## Sn2TaS3Se3 in P3m1, at a pressure of 1 GPa
optB88-vdW results
theoretical band gap: 0.00 eV